Q: What does rVV10 give for Sc2Ge (P-3m1)?
A: The volume is 25 Å³/atom.